First-principles data

HSE06 ΔSCF on r2SCAN+rVV10 geometries predicts that a C atom (bonded to H, 2 C and Mg; one of 5 alike) of intact adsorbed MgCp2 on hydroxylated (-111) face of monoclinic-phase ZrO2 bearing 4.5 bridging OH groups per square nanometer (adsorption density 0.75 nm⁻²) (remark: not checked against measurements; partly dissociated, with a bond stretched by over 18%; a bond of the surface opens) has a core-level C 1s binding-energy shift (relative to C bonded to H, 2 C and Mg in gaseous MgCp2) of -1.86 eV.

RPBE ΔSCF on r2SCAN+rVV10 geometries predicts that a C atom (bonded to 2 C and 2 Co) of intact adsorbed dicobalt hexacarbonyl tert-butylacetylene on bare Ru(0001) slab (adsorption density 0.63 nm⁻²) (remark: not checked against measurements; partly dissociated, with a bond stretched by over 18%) has a core-level C 1s binding-energy shift (relative to C bonded to 2 C and 2 Co in gaseous CCTBA, after adding the adsorbate-free surface's work function) of -2.03 eV.

HSE06 ΔSCF on r2SCAN+rVV10 geometries predicts that a C atom (in C5H7O2; bonded to 3 H and C; one of 2 alike) of reacted acetylacetone (enol) (split into C5H7O2 (on Al) and H (on O)) on hydroxylated α-Al2O3(1-102) (4.1 terminal OH/nm², 4.1 bridging OH/nm²) (adsorption density 0.82 nm⁻²) (remark: not checked against measurements; other products may be lower) has a core-level C 1s binding-energy shift (relative to C bonded to 3 H and C in gaseous Hacac, a mean over 2 such atoms) of -0.83 eV.

PBEsol ΔSCF on r2SCAN+rVV10 geometries predicts that a C atom (in C4H10N; bonded to 2 H, N and C; one of 2 alike) of reacted Ta(NtBu)(NEt2)3 (split into C12H29N3Ta (on Si) and C4H10N (on Si)) on pristine p(2×2)-reconstructed Si(100) with buckled dimers (adsorption density 0.42 nm⁻²) (remark: not checked against measurements; other products may be lower) has a core-level C 1s binding-energy shift (relative to C bonded to 2 H, N and C in gaseous Ta(NtBu)(NEt2)3, a mean over 6 such atoms) of -0.42 eV.

r2SCAN ΔSCF on r2SCAN+rVV10 geometries gives a C atom (bonded to O and Co; one of 7 alike) of intact adsorbed Co2(CO)8 on clean CoSi2(111) surface with Si–Co–Si trilayer termination (adsorption density 0.91 nm⁻²) (remark: not checked against measurements; at best metastable, as a reacted form is lower) a core-level C 1s binding-energy shift (relative to C bonded to O and Co in gaseous Co2(CO)8, a mean over 6 such atoms, after adding the adsorbate-free surface's work function) of -1.79 eV, an initial-state part of the C 1s shift (relative to C bonded to O and Co in gaseous Co2(CO)8, a mean over 6 such atoms, after adding the adsorbate-free surface's work function) of 0.49 eV and a final-state (screening) part of the C 1s shift (relative to C bonded to O and Co in gaseous Co2(CO)8, a mean over 6 such atoms, after adding the adsorbate-free surface's work function) of -2.28 eV.

PBEsol ΔSCF on r2SCAN+rVV10 geometries predicts that a C atom (bonded to H and 2 C; one of 3 alike) of intact adsorbed pyridine on fluorinated w-ZnO(10-10), 11.9 F nm⁻² (adsorption density 0.75 nm⁻²) (remark: not checked against measurements; the surface is metastable, as it has a lower form; a bond of the surface opens) has a core-level C 1s binding-energy shift (relative to C bonded to H and 2 C in gaseous pyridine, a mean over 3 such atoms) of 0.81 eV.

HSE06 ΔSCF on r2SCAN+rVV10 geometries predicts that a C atom (bonded to F and 2 C, and to Ga of the surface; one of 2 alike) of intact adsorbed hexafluorobutadiene on bare GaN(10-10) surface (adsorption density 1.01 nm⁻²) (remark: not checked against measurements) has a core-level C 1s binding-energy shift (relative to C bonded to 2 C and F in gaseous C4F6) of -3.36 eV.

r2SCAN ΔSCF on r2SCAN+rVV10 geometries predicts that a C atom (bonded to 3 H and C; one of 2 alike) of intact adsorbed Hf(MeCp)2Me(OMe) on bare Mo(110) slab (adsorption density 0.65 nm⁻²) (remark: not checked against measurements; partly dissociated, with a bond stretched by over 18%; at best metastable, as a reacted form is lower) has a core-level C 1s binding-energy shift (relative to C bonded to 3 H and C in gaseous Hf(MeCp)2Me(OMe), after adding the adsorbate-free surface's work function) of -0.74 eV, an initial-state part of the C 1s shift (relative to C bonded to 3 H and C in gaseous Hf(MeCp)2Me(OMe), after adding the adsorbate-free surface's work function) of 1.73 eV and a final-state (screening) part of the C 1s shift (relative to C bonded to 3 H and C in gaseous Hf(MeCp)2Me(OMe), after adding the adsorbate-free surface's work function) of -2.47 eV.